{"compound": "In3Ga3AlSb7", "space_group": "Cm", "method": "r²SCAN", "cell length a [Å]": 14.80, "b-axis length [Å]": 4.466, "length of lattice vector c [Å]": 13.41}
{"compound": "RbCaBrI₂", "space_group": "P2₁/m", "system": "S substitutional on Br, 1 in 6", "method": "HSE06", "cell length a [Å]": 9.487, "b-axis length [Å]": 4.703, "length of lattice vector c [Å]": 9.986, "mean dopant–nearest-neighbour distance [Å]": 2.712, "relative change in volume per atom [%]": 0.506}